With RPBE on r2SCAN geometries, we obtain for Si on W's site in amorphous W36Si14N50 (mean over sites) (remark: not checked against measurements; a learned potential made the glass; the glass settled further at some sites) an E_sub with μ_Si and μ_W set to the bulk elements of -0.23 eV.